Calculated properties

Mn in P4₁32 / r²SCAN / density of states within about 0.4 eV of the Fermi level: 1.408 states/eV per atom
ordered TiSi₀.₅Ge₀.₅ in Pmmm, +2.25% shear strain between [001] and [010] / PBEsol / mean distance to the nearest neighbour: 2.615 Å / shortest distance from Ti to its first shell of neighbours: 2.615 Å / longest distance from Ti to its first shell of neighbours: 2.908 Å
A15 Cr₃Si / PBEsol / density of states within about 0.2 eV of the Fermi level: 0.682 states/eV per atom
CuMnAsBr in P3m1, at 4 GPa / PBEsol / lattice constant a: 3.559 Å / lattice constant c: 6.271 Å / density: 6.597 g/cm³ / mean distance to the nearest neighbour: 2.500 Å / mean distance from the Cu site to its 7 nearest neighbours: 2.608 Å
CdBaF₄ in P4/mmm / HSE06@PBE / computed band gap: 5.88 eV
SnTiPb₂O₆ in Pmm2 / vdW-DF-cx / volume: 13.4 Å³/atom
Cr4CN3 in Pm-3m, at 7.5 GPa / r²SCAN / magnetic moment: 1.31 μB/atom
SiC in Pmm2 / PET-MAD-S 1.6 (machine-learned potential) / lowest optical phonon at the zone centre (negative if imaginary): 203.5 cm⁻¹
GaAlN2 in P3m1, +2.4% biaxial strain in the (0001) plane, other dimensions held / GLLB-SC / computed band gap: 4.02 eV
Au3InSb in P2/m, +1.5% uniaxial strain along [001] / PBEsol / volume: 21.6 Å³/atom
NiNa₂Se₂O₆ in R3̄m / PBE+U / magnetic moment: 0.00 μB/atom
AlTaN₂ in P6̄ / SevenNet-0 (machine-learned potential) / volume: 10.5 Å³/atom
NbTa₂CN₂ in Pm / r²SCAN / density of states within about 0.2 eV of the Fermi level: 0.209 states/eV per atom
AlLi₂Ti in Fm3̄m / PBEsol / volume: 14.5 Å³/atom
Pb₄SSeTe₂ in C2/m, -0.75% uniaxial strain along [100] / GFN1-xTB (tight binding) / volume: 27.0 Å³/atom
Ti₃Se₅Te in P3m1, on the lattice of Hf3Se5Te / r2SCAN+rVV10 / computed band gap: 0.00 eV
Ga₆PAs₅ in Cm, -2.25% biaxial strain in the (001) plane, other dimensions held / r2SCAN+D3(BJ) / computed band gap: 1.18 eV
PbSb₂Te₄, two-dimensional crystal / PET-MAD-S 1.6 (machine-learned potential) (remark: without LO-TO splitting) / highest zone-center phonon: 173 cm-1
HgPb₃S₄ in R3̄m / PBE / computed smallest direct gap: 0.570 eV
Ni₃Pd₂ in I4/mmm / r²SCAN / magnetic moment: 0.58 μB/atom
ordered Zr₀.₅Ti₀.₅Si in Pmmm / PBE / formation energy: -0.51 eV/atom
NbLiO₂ in P6₃/mmc, +2% biaxial strain in the (11-20) plane / GW (G0W0@PBE) / computed band gap: 2.25 eV
TaPb₂ScO₆ in Pmm2 / MACE-MPA-0 (machine-learned potential) / formation energy: -2.50 eV/atom
trigonal K₂GeF₆, -0.75% uniaxial strain along [0001] / LDA (remark: doubtful) / hole mass (harmonic mean over directions): 4.661 m_e